At the r2SCAN level, the (20-21) surface of h-ZrRuP in P-62m shows a surface energy of 1.86 J/m^2.